Computed values

PBEsol on HSE06 geometries run on aluminum nitride, Mg_Al–Mg_Al complex, charge -1, spin 1/2, about Cs symmetry, nucleus: Al with 4 N at 1.85 to 1.90 Å, 2.95 Å from the atom with the most spin finished: quadrupole coupling constant CQ(²⁷Al) = -3.81 MHz, ∫(ρ↑ − ρ↓) dV over the atom's Voronoi cell = -0.003 electrons
HSE06 hybrid DFT run on α-aluminum oxide, Cr_Al, charge +2, spin 1/2, about C1 symmetry, nucleus: Al with 6 O at 1.84 to 1.95 Å, 3.3 Å from the atom with the most spin finished: quadrupole coupling constant CQ(²⁷Al) = 3.04 MHz, nuclear quadrupole coupling asymmetry η = 0.79, ∫(ρ↑ − ρ↓) dV over the atom's Voronoi cell = 0.004 electrons, s-projected spin magnetization within the atom's PAW sphere = 0.001 electrons, spin-up minus spin-down p occupation in the atom's PAW sphere = 0.002 electrons, d-orbital spin population in the atom's PAW sphere = 0.001 electrons